Q: What does HSE06 give for Be3N10Si5Zn2 (Pna21, No. 33)?
A: The net spin moment is 0.0 μ_B/atom.

Task: estimate the r²SCAN+rVV10 result for BHf3Se2 (P63/mmc, No. 194).
Answer: net spin moment 0.0 μ_B/atom